Computed values

Sr3BiO3I3 in R-3, No. 148 | r2SCAN+rVV10 | net magnetic moment: 0.0 μB per atom
AuIO4 in C2/c | PBE | net magnetic moment: 0.0 μB per atom
Cs2NiCrCl6 in C2/m, No. 12 | r2SCAN+U (remark: the magnetic order is undecided) | net magnetic moment: 0.2 μB per atom
Ba3Ir4Hg4 in I-43m, No. 217 | r²SCAN | net magnetic moment: 0.0 μB per atom
Tl3SbS4 in P-1, No. 2 | PBE | net magnetic moment: 0.0 μB per atom
IrSbTe in P2_13, No. 198 | r²SCAN | net magnetic moment: 0.0 μB per atom
ordered Ba0.5Sr0.5TcO3 in P4/mmm, No. 123 | r²SCAN | net magnetic moment: 0.0 μB per atom
U3O8 in P-62m | r2SCAN+rVV10 | net magnetic moment: 0.0 μB per atom